DFT results

| crystal | space group | system | functional | ΔE vs. the undeformed cell [meV per atom] | mean in-plane normal stress in the tension-positive convention [GPa] |
|---|---|---|---|---|---|
| half-Heusler ScNiSb | F-43m | +0.75% biaxial strain in the (001) plane | PET-OMAD-S+D3(BJ) (machine-learned potential) | 1.471 | 1.751 |